Computed values

[r2SCAN meta-GGA] orthorhombic Zn2CoSc in Cmcm, No. 63: magnetization M = 0.00 μB per atom